At the GGA-PBEsol level, tetragonal RbMnTe<sub>2</sub> (space group I-4m2) (+1.5% equibiaxial strain in (001)) shows a cell volume per atom of 33.1 Å^3/atom.

At the GGA-PBEsol level, cubic CsNaNiF<sub>6</sub> (space group F-43m) shows a cell volume per atom of 16.7 Å^3/atom.

At the GGA-PBEsol level, rhombohedral InScZnO<sub>4</sub> (space group R3m) (-1.5% strain applied along the [1-100] axis) shows a cell volume per atom of 12.6 Å^3/atom.

At the PBE+D3(BJ) level, monoclinic InSe (space group C2/m) shows a cell volume per atom of 25.9 Å^3/atom.

At the GGA-PBEsol level, CoNi3Ge2Si2 (space group P4mm) (+1.6% uniaxial strain along [001]) shows a cell volume per atom of 12.1 Å^3/atom.

At the SevenNet-0 (machine-learned potential) level, orthorhombic GeSiCSn (space group Pmm2) (remark: doubtful: it relaxed to a cell whose proportions differ from the given one's by over 8%) shows a cell volume per atom of 17.9 Å^3/atom.

According to GFN1-xTB (tight binding), zinc-blende SiGe has a cell volume per atom of 23.1 Å^3/atom.

According to PET-MAD-S 1.6 (machine-learned potential), hexagonal V<sub>6</sub>BiSb (space group P-6m2) (+1% equibiaxial strain in (11-20)) has a cell volume per atom of 16.0 Å^3/atom.